r²SCAN+rVV10 run on Ru(10-10) + 4.4 Br/nm² (adsorbed on the bare surface), lateral cell area of 0.92 nm² (remark: from a provisional projection; r2SCAN+rVV10's magnetism here may be an artefact) finished: baseline mean ICOHP per surviving Ru–Ru back bond, prior to modification, surface Ru that goes on to bond 1 added Br = -1.64 eV, avg. ICOHP (Ru–Ru back bonds, intact), after modification, surface Ru bound to 1 added Br = -1.56 eV
r²SCAN with HSE06 band edges run on zinc oxide, Si at the O position (remark: an unsure finite-size correction; the host's gap may be too narrow; the carriers probably lie mostly on the host's atoms) finished: charge-state transition level (+6/+4) referenced to the VBM = 0.43 eV, charge-state transition level (+6/+4) under the CBM = 2.12 eV
r2SCAN run on amorphous indium gallium oxide with an atomic In:Ga ratio of 3:1, O atom (of a hydroxyl; neighbours In at 2.20 Å (which has 5 O), In at 2.24 Å (6 O), In at 2.27 Å (6 O); H at 1.017 Å; 1.02 Å from the defect) at an O vacancy holding two H (charge +2; as one H on metal and a hydroxyl; the missing O was bonded to 4 In; nearest metals In at 2.2 Å, In at 2.2 Å, In at 2.2 Å, In at 2.7 Å and In at 3.8 Å) (remark: such values missed their lab check; a learned potential made the glass; the sign means little, as η is near 1) finished: ¹⁷O NMR quadrupolar coupling parameter C_Q = 3.59 MHz, quadrupolar asymmetry parameter ηQ = 0.90
PBEsol on r²SCAN geometries run on Cl-covered GaN(0001), θ = 0.75 per top Ga atom, one impact of a neutral 50 eV Ar atom, θ = 0°, impact point 0.1 Å from the topmost atom, Cl, trajectory 0.13 Å from Cl sitting 2.1 Å above the top and 0.40 Å from top-level Ga, T = 0 K, at the instant of maximum force on the projectile (remark: not checked against measurements; one trajectory, not a mean) finished: P.E. w.r.t. the resting slab and a non-interacting projectile = 24.95 eV
ωB97M-V//ωB97X-D3(BJ) run on gas-phase ligand exchange Rh(hfac)(CO)2 + AlH(CH3)2 → RhH(CO)2 + Al(hfac)(CH3)2, hfac: hexafluoroacetylacetonate (remark: not checked against measurements) finished: enthalpy of the singlet transition state for step 1 of 2 relative to the separated reactants at 298 K = -30.9 kJ mol⁻¹
optB88-vdW//rev-vdW-DF2 run on SiH3* + SiH2* formation from SiH3SiH2* on the (210) plane of HfSi with a terminating Si layer (unit cell edges b < c < a) (remark: not checked against measurements; an adsorbate has partly split) finished: reaction energy at infinite separation of the adsorbed species = 0.19 eV
ωB97M-V/SMD//B3LYP-D4 run on Si–N bond-breaking reaction between HF2⁻ and a cluster mimicking silicon nitride (SiF3-N(SiH3)2) under aqueous conditions, 4 extra explicit H2O, [etchant] = 1 M, associative pathway (remark: this method missed its lab check; the change with temperature is unreliable; ωB97M-V's Si-N barriers are far below those from measured etch rates) finished: activation free energy at 80 °C (largest rise from the reactants or any earlier minimum) = 32.5 kJ mol⁻¹, log10 of the per-bond transition state theory rate in s⁻¹ at 80 °C in 1 M etchant = 8.1
rev-vdW-DF2 run on α-cristobalite SiO2(101) with 4.9 single silanols per nm², band of the O-H stretch of weakly hydrogen-bonded OH bonded to Si (the lower in wavenumber of 2 such; 4 modes per cell) at the reacting site after the step O-SiMe3* + BCl3 → O-BCl2* + SiMe3Cl (earlier: SiMe3(NMe2) binds at O-H and loses NMe2 as HNMe2), 1.6 nm² cell (remark: not checked against measurements; the product may have lower forms) finished: infrared intensity I⊥ (per cell, field perpendicular to the surface plane) = 140 km/mol
PBEsol on HSE06 geometries run on ordered Hf0.5Zr0.5O2 (Pc, no. 7), complex formed by W at the Hf position and Si at the Hf position, polar orthorhombic phase, Hf and Zr in alternate (001) planes, charge -1, spin 3/2, about C1 symmetry, nucleus: O with 1 Si at 1.67 Å and 2 Zr at 2.16 to 2.32 Å, 3.15 Å from the atom with the most spin finished: ¹⁷O isotropic hyperfine coupling constant = -5.32 MHz, electron–nuclear dipolar coupling constant T for ¹⁷O (A∥ = A_iso + 2T) = -0.99 MHz, ¹⁷O NQCC = -4.29 MHz, Voronoi atomic spin population ρ = 0.034 electrons
r2SCAN run on H interstitial in amorphous In-Sn-Zn-O (In:Sn:Zn = 4:1:1), total charge +1, hydroxyl O with neighbours Sn (2.05 Å) and In (2.42 Å), 1.63 Å between H and the next O (remark: a learned potential made the glass; this method's wavenumbers just missed their lab check) finished: harmonic wavenumber of the O–H stretching mode = 3138 cm-1, r(O–H) = 0.993 Å, Bader charge on H = 0.61 e
r²SCAN on HSE06 geometries run on monoclinic hafnium oxide (P2_1/c, no. 14), complex formed by Y at the Hf position and Ta at the Hf position, charge +1, spin 1/2, about C1 symmetry, nucleus: Y with 7 O at 2.16 to 2.37 Å, part of the defect, 2.37 Å from the atom with the most spin finished: Voronoi atomic spin population ρ = -0.004 electrons
optB88-vdW on rev-vdW-DF2 geometries run on adsorbate-free Ir(111) surface, ordered monolayer of the thiol C12H10S (R-SH → RS* + ½ H2, R = biphenyl-4-yl) (remark: not checked against measurements; a thicker slab probably binds a little more strongly; a small difference, which magnifies errors) finished: differential reaction energy per molecule from 3.93 to 4.49 molecules/nm² (negative = favorable) = -0.9 eV, differential reaction energy per molecule from 4.49 to 5.24 molecules/nm² (negative = favorable) = -0.7 eV
LDA on r²SCAN+rVV10 geometries run on slab of hexagonal wurtzite Zn0.67Mg0.33O(0001) in contact on both sides with the B-terminated surface of short-circuited ZrB2(0001) electrodes, thickness 8 cation layers, zigzag-chain ordering of the minority cation, ZrB2 in the AlB2 structure strained to the film's in-plane lattice, single domain, abrupt interfaces (remark: the same calculation in r2SCAN+rVV10 missed its lab check; carriers spilled into the film in r2SCAN+rVV10, so barriers and fields reflect a pinned band edge, not the interface; includes any change in the interface's bonding) finished: electron barrier change ΔΦn upon polarization switching (away from the electrode minus toward it) = -1.92 eV
transition-state theory with Eckart tunneling on ωB97M-V//ωB97X-D3(BJ) run on gas-phase oxidative addition of HF to RhCl(CO)2 to form RhHClF(CO)2 (remark: this method missed its lab check on rates; may be far slower at low pressure) finished: log10 of the bimolecular rate constant in cm³/(molecule·s) at 100 °C (high-pressure limit) = -21.6, log10 of the bimolecular rate constant in cm³/(molecule·s) at 200 °C (high-pressure limit) = -19.8, log10 of the bimolecular rate constant in cm³/(molecule·s) at 300 °C (high-pressure limit) = -18.5, log10 of the bimolecular rate constant in cm³/(molecule·s) at 400 °C (high-pressure limit) = -17.7
B2GP-PLYP-D3(BJ)//ωB97X-D3(BJ) run on gas-phase dissociative ionization e⁻ + YH(OiPr)2 → Y(OiPr)2 + H⁺ + 2 e⁻ (remark: not checked against measurements) finished: thermochemical reaction threshold ΔE(0 K) = 16.37 eV
r2SCAN run on amorphous InGaZnO_x (In/Ga/Zn molar ratio 2/1/1), O atom (bonded to 1 In and 2 Ga; 2.80 Å from the defect) at an O vacancy with one H 3.1 Å away (charge -1; as H on metal; the missing O was bonded to 1 Ga and 2 Zn; the metals nearest to the vacant site are Zn at 1.6 Å, Ga at 1.6 Å, Zn at 2.2 Å, Zn at 2.6 Å and In at 3.3 Å) (remark: not checked against measurements; a learned potential made the glass; the structure isn't a minimum in HSE06; it may ionize in a larger cell; metals trap two of the electrons, and in HSE06 such forms are almost never as stable as charge +1; without the cell's charged background, about 0.2 eV higher per unit of positive charge; with the core hole its sign may differ) finished: ΔEB(O 1s, initial state) with respect to the pristine-film O average = 0.24 eV, defect-induced initial-state shift in the O 1s binding energy of the same atom = 0.01 eV